Simulation summary

- orthorhombic LaInO<sub>3</sub> in Pnma, orthorhombic: r²SCAN lattice thermal conductivity along the most conductive direction at room temperature (BTE, r2SCAN) 3.94 W m-1 K-1
- Ge<sub>2</sub>SiSb<sub>3</sub> in C2/m, monoclinic: r2SCAN+D4 E<sub>form</sub> 0.1 eV per atom